Computed values

HSE06 hybrid DFT gives TlSr4Hf12TaO32 (space group R-3, no. 148) a calculated electronic band gap Eg with SOC included of 5.17 eV, a mass density of 8.94 g/cc and a signed distance to the hull of all other phases (positive above) of 23 meV/atom.